Calculated properties

formula; space group; theory; V/N [Å³ per atom]
ordered Sn₂Te₂.₅S₀.₅; C2/m; rVV10; 32